Simulation summary

According to HSE06 hybrid DFT, CsRbK4O2Cl2 in P4/m (remark: doubtful: the cell and its end members may not have kept one structure) has an energy relative to the composition-weighted average of RbK2OCl and CsK2OCl in their P4/mbm forms of 2.659 meV atom⁻¹.